First-principles data

We ran r2SCAN+rVV10 on an N atom (bonded to 3 F, and to Hf of the surface) of intact adsorbed NF3 on hydroxylated (001) surface of monoclinic HfO2 with 7.6 bridging OH groups per nm² (θ = 0.95 nm⁻²) (remark: at best metastable, as a reacted form is lower) and found that its length of the shortest nitrogen–fluorine bond is 1.36 angstrom, its distance from N to its farthest bonded F neighbor is 1.39 angstrom, its r(N_ads–Hf_surf) is 2.81 angstrom and its vertical distance above the highest heavy atom of the adsorbate-free surface is 1.4 angstrom.